Relaxed structures from a DFT study of a Ga vacancy near the interface of SiO2 on GaN(1-100)

They can include metastable forms and reference structures, such as a clean host or a free molecule. Learned potentials proposed many of the starting structures, and made any amorphous part.

A periodic cell (Ga79H4N80O70Si35, charge +2, net moment 1 μB), relaxed in r2SCAN:
268
Lattice="12.7344 0 0 0 10.3688 0 -0.7418 0.9081 25.2844" pbc="T T T"
N 10.863 4.682 0.422
Ga 10.877 2.711 0.587
Ga 10.912 7.926 0.647
Ga 1.379 8.031 0.603
N 1.452 10.017 0.616
Ga 1.385 2.776 0.69
N 7.671 4.602 0.734
N 1.379 4.732 0.682
N 4.546 4.826 0.662
Ga 7.715 8.006 0.703
N 10.838 9.875 0.654
Ga 4.574 2.87 0.818
Ga 4.538 8.052 0.819
N 4.606 10.003 0.85
N 7.677 9.974 0.925
Ga 7.704 2.689 0.962
Ga 12.441 5.415 1.418
Ga 12.505 0.216 1.484
Ga 9.305 5.353 1.541
N 12.489 2.165 1.575
Ga 2.951 5.475 1.591
N 9.325 7.3 1.635
N 12.535 7.358 1.599
Ga 9.331 0.199 1.723
Ga 2.97 0.268 1.697
N 9.384 2.143 1.736
N 2.96 2.221 1.709
Ga 6.13 5.416 1.694
N 2.902 7.408 1.704
N 6.14 7.358 1.717
Ga 6.13 0.263 1.853
N 6.084 2.204 1.871
N 12.447 4.752 3.329
Ga 12.466 2.785 3.397
N 9.299 4.766 3.431
Ga 12.502 7.992 3.421
N 12.519 9.948 3.388
Ga 2.949 2.825 3.517
Ga 9.34 2.812 3.521
N 2.929 4.785 3.489
Ga 2.943 8.024 3.514
Ga 6.15 8.003 3.538
Ga 9.331 7.963 3.461
N 9.336 9.918 3.536
N 2.961 9.976 3.523
Ga 6.12 2.853 3.639
N 6.067 4.807 3.59
N 6.128 9.953 3.639
Ga 1.28 5.428 4.199
Ga 10.897 5.408 4.329
Ga 1.339 0.187 4.385
Ga 10.946 0.204 4.38
N 1.323 2.177 4.381
N 10.935 2.16 4.414
Ga 7.729 5.427 4.411
N 1.349 7.328 4.434
N 7.751 7.369 4.441
N 10.944 7.35 4.393
Ga 4.529 0.247 4.492
Ga 7.761 0.23 4.462
N 4.506 2.23 4.522
N 7.752 2.188 4.466
Ga 4.455 5.473 4.487
N 4.525 7.394 4.46
Ga 1.304 2.726 6.202
Ga 10.906 2.798 6.23
N 10.907 4.759 6.185
Ga 10.96 7.995 6.224
N 1.396 9.869 6.237
N 10.956 9.944 6.23
Ga 7.743 2.832 6.282
Ga 4.49 2.894 6.328
N 7.716 4.79 6.255
Ga 1.423 7.878 6.281
Ga 4.6 7.971 6.298
Ga 7.784 8.028 6.268
N 4.538 9.929 6.306
N 7.758 9.977 6.291
N 4.361 4.958 6.5
N 2.895 2.197 7.128
N 6.117 2.232 7.17
N 9.337 2.192 7.193
N 12.492 2.158 7.156
Ga 9.326 5.424 7.17
Ga 12.42 5.413 7.162
Ga 6.177 5.473 7.237
N -0.174 7.33 7.209
N 6.195 7.403 7.207
N 9.387 7.37 7.167
Ga -0.198 10.541 7.163
Ga 2.948 10.579 7.173
Ga 6.148 10.622 7.177
Ga 9.366 10.603 7.173
N 3.119 5.487 7.271
N 3.069 7.078 7.269
N 3.102 4.969 8.693
Ga 2.979 2.886 8.914
N -0.17 4.769 8.949
Ga -0.21 2.809 8.988
Ga 9.36 2.835 9.035
Ga 6.192 2.852 9.014
N 6.242 4.801 9.029
N 9.393 4.786 8.999
Ga 9.405 8.023 9.003
Ga 6.197 8.06 9.043
N 2.984 9.928 8.98
N -0.177 9.961 8.998
N 6.17 10.003 8.999
N 9.378 9.974 8.999
Ga -0.146 8.018 9.08
Ga 3.019 7.979 9.109
N 1.416 2.201 9.827
N 4.553 2.222 9.837
Ga 1.415 5.49 9.82
N 10.956 2.198 9.941
Ga 4.655 5.494 9.867
N 7.807 7.372 9.879
Ga 1.417 10.577 9.939
Ga 4.567 10.609 9.918
Ga 7.769 10.638 9.901
Ga 10.966 10.606 9.928
N 7.761 2.221 9.964
Ga 7.829 5.42 9.975
Ga 10.958 5.416 9.959
N 4.617 7.421 10.014
N 10.993 7.364 9.954
N 1.438 7.405 10.072
Ga 1.409 2.872 11.625
N 1.427 4.837 11.617
N 4.579 4.812 11.637
Ga 4.569 2.854 11.663
Ga 7.812 8.046 11.673
N 4.558 9.984 11.732
N 7.753 9.99 11.69
N 10.978 9.954 11.733
Ga 7.74 2.844 11.839
Ga 10.969 2.849 11.79
N 7.826 4.784 11.814
N 10.947 4.797 11.788
Ga 10.993 8.007 11.793
N 1.419 9.941 11.754
Ga 4.613 8.053 11.89
Ga 1.453 8.026 12.051
N 2.972 2.232 12.511
N -0.129 2.149 12.595
Ga 3.016 5.433 12.628
N 6.284 7.343 12.623
Ga 9.358 10.59 12.619
N 6.105 2.156 12.715
N 9.367 2.155 12.653
Ga -0.159 5.376 12.71
Ga 6.175 5.393 12.652
N 9.359 7.424 12.661
Ga -0.171 10.55 12.704
Ga 2.988 10.628 12.737
Ga 6.164 10.563 12.686
Ga 9.383 5.445 12.834
N -0.2 7.32 12.903
N 3.129 7.376 13.11
H 9.403 2.434 13.637
O 2.872 4.464 14.115
Si 0.059 2.767 14.237
Si 2.904 2.878 14.158
O -0.135 4.353 14.205
O 5.978 4.425 14.167
O 6.115 9.541 14.195
O 9.197 9.777 14.207
H 2.909 10.274 14.207
Si 5.767 2.852 14.333
Si 6.403 7.97 14.28
Si 9.254 8.182 14.279
O -0.178 9.604 14.265
Si 12.194 8.066 14.532
O 9.497 5.013 14.589
O 1.526 2.299 14.774
O 4.28 2.374 14.815
Si 3.658 7.472 14.924
O 7.863 7.6 14.902
O 10.646 7.746 14.945
O 11.657 1.94 15.027
O 5.238 7.076 14.953
O 6.682 2.154 15.422
O 3.701 8.914 15.697
O 0.206 7.367 15.765
O 2.884 6.425 15.867
Si 9.376 4.697 16.17
O 7.911 4.121 16.5
Si 11.381 2.276 16.591
O 10.404 3.531 16.605
Si 7.285 2.685 16.826
O 8.263 1.457 17.116
O 0.055 2.689 17.248
O 9.621 5.875 17.241
Si 3.903 9.17 17.311
O 10.786 1.008 17.388
Si 0.115 7.576 17.393
Si 2.806 6.407 17.507
O 0.406 9.158 17.575
O 2.795 10.296 17.669
O 1.262 6.576 17.953
O 3.642 7.711 17.983
O 5.295 9.64 18.013
O 6.319 2.929 18.078
Si 9.37 1.054 18.181
O 3.443 5.093 18.189
O 11.492 7.276 18.191
Si 1.435 9.985 18.495
Si 10.124 6.531 18.626
Si 0.435 2.498 18.809
O 9.037 10.004 18.795
O 0.805 0.958 19.086
O 1.645 3.464 19.117
O 8.941 7.497 19.141
O 9.413 2.216 19.311
O 4.154 2.78 19.371
Si 3.112 4.003 19.353
Si 5.74 2.544 19.529
Si 5.633 9.839 19.617
O 11.938 2.936 19.738
O 1.822 8.995 19.688
Si 8.553 8.887 19.839
O 6.049 1.008 19.875
O 10.43 5.586 19.933
O 6.94 8.966 20.053
Si 10.591 2.381 20.414
O 4.309 9.533 20.529
O 6.367 3.423 20.748
O 3.147 4.63 20.836
Si 2.908 8.754 20.838
O 3.275 7.202 20.912
O 10.899 0.904 20.966
O 8.151 5.328 21.172
O 9.418 9.086 21.215
Si 9.75 5.061 21.315
O 5.469 5.837 21.259
O 10.076 3.48 21.478
Si 3.865 5.869 21.537
Si 6.675 4.788 21.55
O 12.051 8.964 21.785
Si 10.709 9.897 21.787
O 2.062 9.129 22.161
O 10.32 5.745 22.715
Si 0.578 9.263 22.791
O 3.46 5.784 23.125
O 0.299 10.849 23.131
O 6.685 4.673 23.185
O 10.513 10.396 23.314
O 8.194 11.03 23.846
O 2.618 0.872 23.864
O 5.412 11.057 23.908
O 8.242 6.608 23.995
Si 9.851 6.451 24.094
O 5.602 6.819 24.173
O 0.539 8.404 24.166
Si 9.734 1.017 24.278
Si 1.084 1.272 24.262
Si 6.868 5.845 24.269
O 10.082 2.582 24.368
O 0.779 2.836 24.381
Si 4.01 6.615 24.378
O 10.442 7.897 24.388
Si 4.017 1.291 24.512
H 7.009 8.724 24.481
Si 6.843 1.16 24.558
O 4.06 2.887 24.569
O 3.435 8.088 24.555
O 6.927 2.734 24.688
H 0.689 5.972 24.997

A periodic cell (Ga79H4N80O70Si35, charge +1), relaxed in r2SCAN:
268
Lattice="12.7344 0 0 0 10.3688 0 -0.7418 0.9081 25.2844" pbc="T T T"
N 10.861 4.68 0.429
Ga 10.874 2.707 0.597
Ga 1.375 8.019 0.617
N 1.447 10.009 0.624
Ga 1.378 2.769 0.711
N 7.663 4.595 0.741
N 1.373 4.722 0.708
N 4.529 4.823 0.682
Ga 10.911 7.916 0.664
Ga 7.708 7.998 0.715
N 10.832 9.868 0.659
Ga 4.562 2.866 0.835
Ga 4.526 8.041 0.837
N 4.599 9.995 0.86
N 7.669 9.967 0.932
Ga 7.697 2.682 0.971
Ga 12.5 0.204 1.505
Ga 12.445 5.401 1.469
N 12.479 2.153 1.579
Ga 9.301 5.345 1.552
N 9.319 7.293 1.64
N 12.532 7.349 1.606
Ga 9.326 0.192 1.733
Ga 2.962 0.259 1.717
N 9.377 2.136 1.738
N 2.954 2.212 1.722
Ga 6.118 5.409 1.71
Ga 2.925 5.46 1.653
N 2.895 7.399 1.716
N 6.133 7.351 1.725
Ga 6.123 0.256 1.864
N 6.078 2.198 1.877
N 12.442 4.742 3.343
Ga 12.463 2.781 3.407
N 9.287 4.756 3.431
Ga 12.519 7.962 3.442
N 12.519 9.928 3.396
Ga 2.931 2.823 3.535
Ga 9.337 2.803 3.527
N 2.904 4.78 3.531
Ga 2.919 8.001 3.535
Ga 6.142 7.996 3.549
Ga 9.333 7.953 3.472
N 9.332 9.909 3.54
N 2.953 9.962 3.534
Ga 6.111 2.848 3.647
N 6.06 4.803 3.597
N 6.123 9.946 3.646
Ga 10.892 5.389 4.336
Ga 1.334 0.203 4.4
Ga 10.948 0.189 4.387
N 10.925 2.144 4.414
N 1.31 2.168 4.389
Ga 1.247 5.334 4.414
Ga 7.724 5.421 4.417
N 10.941 7.336 4.395
N 7.748 7.363 4.444
Ga 4.52 0.242 4.497
Ga 7.757 0.225 4.466
N 4.501 2.224 4.526
N 7.745 2.182 4.468
Ga 4.441 5.467 4.503
N 1.347 7.294 4.454
N 4.522 7.39 4.469
Ga 10.903 2.798 6.23
Ga 1.265 2.925 6.175
N 10.894 4.752 6.185
Ga 10.982 7.971 6.232
N 1.397 9.87 6.24
N 10.96 9.928 6.234
Ga 7.741 2.832 6.283
Ga 4.478 2.9 6.33
N 7.72 4.788 6.26
Ga 1.425 7.887 6.283
Ga 4.597 7.982 6.305
Ga 7.79 8.025 6.27
N 4.531 9.941 6.314
N 7.756 9.973 6.294
N 4.382 4.965 6.51
Ga -0.174 5.328 7.032
N 2.861 2.236 7.108
N 12.495 2.16 7.14
Ga -0.189 10.565 7.149
Ga 6.145 0.258 7.174
N 6.112 2.234 7.17
N 9.33 2.182 7.192
Ga 9.35 5.418 7.161
Ga 6.185 5.476 7.235
N -0.159 7.294 7.197
N 6.199 7.408 7.208
N 9.39 7.367 7.166
Ga 2.929 10.621 7.159
Ga 9.372 10.596 7.167
N 3.134 5.496 7.279
N 3.085 7.097 7.279
N 3.118 4.978 8.708
Ga 2.975 2.897 8.895
N -0.153 4.772 8.908
Ga -0.204 2.815 8.961
Ga 9.364 2.834 9.025
Ga 6.193 2.858 9.008
N 6.25 4.806 9.033
N 9.397 4.783 8.996
Ga -0.142 8.002 9.044
Ga 9.412 8.02 8.995
Ga 6.202 8.064 9.039
N 2.987 9.943 8.97
N -0.173 9.953 8.985
N 6.173 10.007 8.999
N 9.38 9.972 8.998
Ga 3.025 7.992 9.096
N 1.417 2.202 9.82
N 4.552 2.229 9.832
Ga 1.418 5.49 9.796
N 10.962 2.197 9.931
Ga 10.987 5.411 9.913
Ga 4.66 5.501 9.864
N 7.813 7.374 9.878
N 11.001 7.362 9.943
Ga 1.416 10.579 9.922
Ga 4.565 10.617 9.907
Ga 7.774 10.641 9.892
Ga 10.977 10.604 9.911
N 7.763 2.224 9.962
Ga 7.84 5.422 9.967
N 4.622 7.43 10.016
N 1.444 7.408 10.063
Ga 1.411 2.877 11.608
N 1.432 4.843 11.606
N 4.588 4.819 11.64
Ga 4.57 2.861 11.652
Ga 7.817 8.05 11.665
N 1.423 9.945 11.745
N 4.561 9.992 11.728
N 7.756 9.994 11.687
N 10.983 9.955 11.723
Ga 7.745 2.848 11.829
Ga 10.975 2.853 11.768
N 7.832 4.788 11.813
N 10.956 4.801 11.766
Ga 10.999 8.006 11.772
Ga 4.619 8.06 11.881
Ga 1.453 8.027 12.023
N 2.973 2.24 12.505
N -0.125 2.152 12.587
N 9.375 2.159 12.643
Ga 3.018 5.439 12.615
Ga 6.182 5.398 12.647
N 6.29 7.35 12.622
Ga 9.366 10.593 12.605
N 6.108 2.163 12.712
Ga -0.155 5.377 12.689
N 9.367 7.428 12.655
Ga -0.167 10.551 12.689
Ga 2.989 10.633 12.726
Ga 6.168 10.569 12.677
Ga 9.397 5.448 12.816
N -0.195 7.323 12.894
N 3.136 7.381 13.106
H 9.413 2.438 13.626
Si 2.904 2.887 14.146
O 2.871 4.474 14.108
Si 0.061 2.773 14.222
O -0.138 4.359 14.193
O 5.985 4.434 14.168
O 6.121 9.551 14.192
O 9.209 9.783 14.198
H 2.909 10.289 14.198
Si 5.767 2.86 14.324
Si 6.41 7.98 14.274
Si 9.263 8.187 14.267
O -0.176 9.609 14.258
Si 12.198 8.07 14.516
O 9.501 5.024 14.582
O 1.526 2.311 14.77
O 4.279 2.386 14.81
Si 3.662 7.478 14.91
O 7.87 7.612 14.898
O 10.652 7.751 14.94
O 11.663 1.946 15.022
O 5.245 7.091 14.957
O 6.677 2.164 15.423
O 3.695 8.918 15.692
O 0.21 7.375 15.757
O 2.892 6.43 15.86
Si 9.38 4.705 16.16
O 7.916 4.131 16.498
Si 11.381 2.281 16.581
O 10.405 3.536 16.598
Si 7.278 2.701 16.823
O 8.248 1.469 17.127
O 9.626 5.876 17.24
O 0.052 2.686 17.253
Si 3.903 9.171 17.303
O 10.777 1.015 17.375
Si 0.117 7.579 17.382
Si 2.809 6.411 17.497
O 0.409 9.16 17.575
O 2.798 10.298 17.67
O 1.264 6.579 17.942
O 3.644 7.713 17.98
O 5.296 9.642 18.005
O 6.308 2.954 18.073
Si 9.367 1.068 18.179
O 3.443 5.097 18.184
O 11.497 7.279 18.187
Si 1.439 9.983 18.497
Si 10.126 6.539 18.624
Si 0.437 2.496 18.811
O 9.035 10.021 18.799
O 0.808 0.956 19.09
O 1.651 3.46 19.109
O 8.943 7.511 19.128
O 9.422 2.233 19.305
O 4.158 2.8 19.392
Si 3.11 4.016 19.357
Si 5.745 2.558 19.528
Si 5.633 9.848 19.608
O 11.947 2.938 19.747
O 1.829 8.989 19.685
Si 8.554 8.897 19.836
O 6.055 1.018 19.855
O 10.427 5.602 19.938
O 6.94 8.975 20.047
Si 10.593 2.391 20.417
O 4.308 9.553 20.521
O 6.385 3.423 20.748
O 3.121 4.658 20.832
Si 2.911 8.769 20.845
O 3.295 7.223 20.936
O 10.89 0.91 20.964
O 8.148 5.338 21.171
O 9.419 9.089 21.211
Si 9.748 5.076 21.322
O 5.46 5.822 21.266
O 10.075 3.492 21.475
Si 6.678 4.788 21.56
Si 3.858 5.875 21.555
O 12.051 8.976 21.785
Si 10.706 9.904 21.791
O 2.057 9.152 22.157
O 10.316 5.752 22.721
Si 0.574 9.276 22.799
O 3.447 5.78 23.137
O 0.293 10.86 23.139
O 6.69 4.666 23.189
O 10.505 10.404 23.313
O 2.612 0.871 23.872
O 8.185 11.023 23.853
O 5.403 11.055 23.915
O 8.235 6.598 23.997
Si 9.845 6.45 24.112
O 5.588 6.798 24.174
O 0.539 8.411 24.166
Si 9.725 1.013 24.291
Si 1.078 1.271 24.28
Si 6.862 5.836 24.282
O 10.066 2.579 24.372
O 0.776 2.835 24.394
Si 3.996 6.606 24.401
O 10.425 7.903 24.389
Si 4.009 1.287 24.528
H 6.992 8.713 24.492
Si 6.835 1.154 24.569
O 4.052 2.883 24.581
O 3.436 8.087 24.56
O 6.917 2.727 24.694
H 0.688 5.968 25.026

A periodic cell (Ga79H4N80O70Si35, charge -3), relaxed in r2SCAN:
268
Lattice="12.7344 0 0 0 10.3688 0 -0.7418 0.9081 25.2844" pbc="T T T"
N 10.884 4.71 0.386
Ga 10.907 2.736 0.606
N 4.579 4.845 0.614
Ga 1.395 8.042 0.625
N 10.846 9.895 0.642
N 1.466 10.034 0.594
Ga 1.405 2.796 0.698
N 7.723 4.615 0.674
N 1.398 4.749 0.654
Ga 10.93 7.938 0.664
Ga 7.739 8.019 0.707
Ga 4.598 2.885 0.818
Ga 4.551 8.061 0.82
N 4.626 10.019 0.825
N 7.701 9.991 0.9
Ga 7.733 2.706 0.963
Ga 12.522 0.239 1.517
Ga 12.483 5.421 1.472
N 12.51 2.186 1.566
Ga 9.34 5.361 1.566
Ga 2.967 5.472 1.617
N 9.343 7.312 1.626
N 12.546 7.379 1.573
Ga 9.347 0.215 1.743
Ga 2.989 0.282 1.715
N 2.985 2.23 1.672
N 9.408 2.16 1.728
Ga 6.175 5.429 1.663
N 2.923 7.417 1.664
N 6.164 7.374 1.677
N 6.116 2.208 1.836
Ga 6.149 0.27 1.856
N 12.482 4.783 3.297
Ga 12.526 2.833 3.435
N 2.973 4.796 3.417
N 9.347 4.771 3.416
Ga 12.539 7.99 3.44
N 12.521 9.956 3.364
Ga 2.966 2.846 3.52
Ga 9.372 2.822 3.543
N 6.166 4.802 3.456
Ga 2.943 8.002 3.525
Ga 6.149 7.982 3.546
Ga 9.351 7.96 3.488
N 9.351 9.922 3.528
N 2.968 9.958 3.493
Ga 6.13 2.865 3.634
N 6.155 9.934 3.606
Ga 1.355 0.232 4.385
Ga 10.969 0.218 4.394
N 1.36 2.169 4.353
N 4.53 2.169 4.442
N 7.771 2.181 4.447
N 10.965 2.174 4.411
Ga 1.36 5.404 4.381
Ga 7.753 5.402 4.412
Ga 10.962 5.398 4.366
N 1.352 7.366 4.399
N 4.542 7.372 4.417
N 7.764 7.354 4.422
N 10.957 7.356 4.387
Ga 4.539 0.232 4.476
Ga 7.764 0.223 4.469
Ga 4.528 5.417 4.464
N 1.184 4.695 6.07
N 4.725 4.705 6.148
Ga 10.958 2.838 6.25
Ga 1.379 2.858 6.222
N 7.791 4.78 6.243
N 10.909 4.782 6.21
Ga 10.968 7.988 6.245
N 10.945 9.945 6.222
N 1.346 9.954 6.197
Ga 7.752 2.836 6.285
Ga 4.531 2.869 6.284
Ga 1.414 7.953 6.281
Ga 4.502 7.954 6.303
Ga 7.748 7.992 6.272
N 4.567 9.949 6.266
N 7.765 9.945 6.279
N 2.946 2.142 7.141
Ga -0.159 5.397 7.128
Ga 6.12 5.398 7.138
N 6.171 2.163 7.174
N 9.358 2.181 7.181
N 12.511 2.158 7.164
Ga 9.359 5.413 7.156
N -0.208 7.359 7.207
N 6.158 7.36 7.173
N 9.366 7.369 7.162
N 2.95 7.525 7.221
Ga 2.947 10.55 7.164
Ga -0.197 10.589 7.152
Ga 6.142 10.592 7.162
Ga 9.365 10.598 7.155
Ga 2.956 2.868 8.935
Ga -0.215 2.828 8.969
Ga 6.158 2.833 8.981
Ga 9.344 2.827 9.014
N -0.227 4.779 8.998
N 6.179 4.781 9.004
N 9.354 4.776 9.01
Ga -0.166 7.991 9.046
Ga 2.957 7.988 9.018
Ga 6.129 7.992 8.999
Ga 9.371 8.007 8.984
N -0.208 9.941 8.995
N 6.149 9.943 8.993
N 2.957 9.969 9.027
N 9.354 9.963 8.996
N 2.953 4.704 9.176
Ga 4.521 5.416 9.839
N 1.353 2.15 9.863
N 4.58 2.159 9.866
N 10.93 2.191 9.946
Ga 1.407 5.43 9.874
Ga 7.759 5.397 9.923
Ga 10.943 5.402 9.937
N 7.768 7.352 9.87
Ga 1.382 10.575 9.927
Ga 4.546 10.588 9.902
Ga 7.731 10.617 9.865
Ga 10.954 10.602 9.897
N 7.747 2.202 9.956
N 4.555 7.378 9.996
N 10.95 7.358 9.956
N 1.395 7.386 10.094
Ga 1.384 2.891 11.602
Ga 4.545 2.868 11.626
Ga 7.771 8.032 11.639
N 4.596 4.816 11.713
N 4.534 9.951 11.743
N 7.722 9.977 11.681
N 10.948 9.952 11.729
Ga 7.714 2.833 11.798
Ga 10.943 2.847 11.765
N 1.328 4.845 11.754
N 7.792 4.775 11.807
N 10.904 4.794 11.814
Ga 4.577 8.013 11.825
Ga 10.956 8.003 11.759
N 1.382 9.926 11.772
Ga 1.404 8.001 11.979
N 2.951 2.238 12.515
N 9.338 2.147 12.646
N -0.161 2.15 12.617
Ga 2.984 5.4 12.623
N 6.259 7.341 12.632
Ga 9.326 10.584 12.582
N 6.09 2.144 12.721
Ga 6.156 5.377 12.663
N 9.322 7.423 12.663
Ga -0.198 10.547 12.684
Ga 6.128 10.549 12.659
Ga 2.96 10.62 12.705
Ga -0.22 5.367 12.761
Ga 9.343 5.438 12.792
N -0.254 7.327 12.921
N 3.106 7.365 13.119
H 9.364 2.424 13.629
Si 2.899 2.877 14.145
Si 0.04 2.767 14.233
O 6.038 4.412 14.219
O 2.896 4.465 14.162
O 6.106 9.555 14.21
O 9.177 9.783 14.196
H 2.88 10.319 14.192
Si 5.762 2.842 14.309
O -0.227 4.342 14.288
Si 6.379 7.98 14.26
Si 9.222 8.186 14.256
O -0.244 9.63 14.286
Si 12.143 8.085 14.501
O 9.452 5.042 14.594
O 1.512 2.324 14.791
O 4.277 2.373 14.826
Si 3.633 7.476 14.861
O 7.835 7.618 14.915
O 5.219 7.103 14.98
O 10.603 7.76 14.967
O 11.664 1.921 15.067
O 6.675 2.142 15.425
O 3.662 8.915 15.684
O 0.167 7.395 15.756
O 2.859 6.454 15.856
Si 9.357 4.72 16.155
O 7.904 4.139 16.541
Si 11.375 2.312 16.593
O 10.382 3.552 16.616
Si 7.261 2.703 16.806
O 8.24 1.485 17.155
O 0.036 2.742 17.278
O 9.612 5.887 17.252
Si 3.898 9.169 17.273
O 10.785 1.058 17.43
Si 0.1 7.605 17.364
Si 2.79 6.432 17.476
O 0.4 9.185 17.575
O 2.807 10.309 17.667
O 1.248 6.611 17.943
O 6.269 2.948 18.046
O 3.635 7.724 17.98
O 5.293 9.639 17.991
Si 9.364 1.101 18.202
O 3.416 5.112 18.173
O 11.486 7.311 18.192
Si 1.443 10.002 18.483
Si 10.124 6.554 18.62
Si 0.429 2.519 18.822
O 9.041 10.046 18.818
O 0.82 0.981 19.076
O 1.636 3.485 19.144
O 8.946 7.53 19.14
O 9.401 2.263 19.333
O 4.139 2.81 19.382
Si 3.102 4.038 19.352
Si 5.729 2.569 19.506
Si 5.628 9.857 19.589
O 1.827 9.013 19.676
O 6.042 1.029 19.837
O 11.944 2.948 19.771
Si 8.561 8.917 19.848
O 10.441 5.614 19.927
O 6.942 8.995 20.04
Si 10.586 2.405 20.434
O 4.309 9.569 20.507
O 6.385 3.441 20.709
O 3.142 4.678 20.823
Si 2.913 8.779 20.83
O 10.882 0.914 20.944
O 3.311 7.234 20.879
O 8.165 5.341 21.13
O 5.481 5.842 21.205
O 9.423 9.105 21.222
Si 9.767 5.101 21.323
O 10.085 3.515 21.486
Si 6.691 4.802 21.531
Si 3.885 5.904 21.533
O 12.063 9.002 21.772
Si 10.715 9.922 21.806
O 2.066 9.15 22.14
O 10.358 5.793 22.689
Si 0.587 9.304 22.8
O 6.698 4.667 23.142
O 3.47 5.826 23.098
O 0.331 10.893 23.103
O 10.534 10.452 23.306
O 2.637 0.906 23.838
O 8.211 11.058 23.812
O 8.263 6.592 23.882
O 5.434 11.095 23.881
Si 9.866 6.476 24.102
O 5.632 6.806 24.082
Si 6.901 5.844 24.243
O 0.55 8.441 24.152
Si 9.74 1.048 24.301
Si 1.102 1.297 24.275
O 10.405 7.95 24.349
O 10.084 2.613 24.357
O 0.786 2.86 24.359
Si 4.045 6.636 24.376
Si 4.035 1.314 24.515
O 4.08 2.911 24.541
O 3.506 8.127 24.505
H 7.053 8.724 24.48
Si 6.865 1.184 24.556
O 6.965 2.757 24.668
H 0.696 5.991 24.973
